Computed values

InAl2P2As [I-4m2]; DFT-r2SCAN (remark: without LO-TO splitting); highest-frequency Γ mode without LO–TO splitting: 429 cm^-1
Mo2Ru4AgAl [#166], -1.2% uniaxial strain along [0001]; DFT-PBEsol (remark: without LO-TO splitting); highest-frequency Γ mode without LO–TO splitting: 378 cm^-1
Al4NPAs2 [P-42m], +1% biaxial strain in the (001) plane; PET-MAD-S 1.6 (machine-learned potential) (remark: without LO-TO splitting); highest-frequency Γ mode without LO–TO splitting: 498 cm^-1
AgGaSSe [#160]; r2SCAN+D3(BJ) (remark: without LO-TO splitting); highest-frequency Γ mode without LO–TO splitting: 336 cm^-1